Simulation summary

DFT (r2SCAN) predicts that an isolated [0001] nanowire with a diameter of 0.65 nm, made of Re (rhenium) [P63/mmc] (10-atom repeat unit) has a N_broken/N_bulk for bonds no longer than 3.29 Å in the ideal cut of 40 % and a share of atoms with fewer nearest neighbours than in the bulk (ideal cut) of 100 %.
DFT (r2SCAN) predicts that an isolated [10-10] nanowire with a diameter of 0.74 nm, made of Al3Cu2 [P-3m1] (21-atom Al13Cu8 repeat unit) has a N_broken/N_bulk for bonds no longer than 3 Å in the ideal cut of 31 % and a share of atoms with fewer nearest neighbours than in the bulk (ideal cut) of 86 %.
DFT (r2SCAN) gives an isolated [110] nanowire with a diameter of 0.46 nm, made of Pt2Si (diplatinum silicide) [I4/mmm] (6-atom Pt4Si2 repeat unit) a N_broken/N_bulk for bonds no longer than 2.97 Å in the ideal cut of 42 % and a share of atoms with fewer nearest neighbours than in the bulk (ideal cut) of 100 %.
DFT (r2SCAN) gives an isolated [10-10] nanowire with a diameter of 0.62 nm, made of Ta2N (tantalum heminitride) [P-3m1] (12-atom Ta8N4 repeat unit) a N_broken/N_bulk for bonds no longer than 2.61 Å in the ideal cut of 17 % and a share of atoms with fewer nearest neighbours than in the bulk (ideal cut) of 50 %.
DFT (r2SCAN) gives an isolated [110] nanowire with a diameter of 0.78 nm, made of AlSc [Pm-3m] (12-atom Al6Sc6 repeat unit) a N_broken/N_bulk for bonds no longer than 3.51 Å in the ideal cut of 39 % and a share of atoms with fewer nearest neighbours than in the bulk (ideal cut) of 92 %.